sodium tetrathiostannate (space group P-421c)
functional: r2SCAN
u_rms,∥c(Na, 298 K): 0.148 Å
rms vibrational amplitude of sodium in a direction perpendicular to c at 298 K: 0.157 Å
u_rms,∥c(Sn, 298 K): 0.108 Å
rms vibrational amplitude of tin in a direction perpendicular to c at 298 K: 0.121 Å
u_rms,∥c(S, 298 K): 0.122 Å
rms vibrational amplitude of sulfur in a direction perpendicular to c at 298 K: 0.132 Å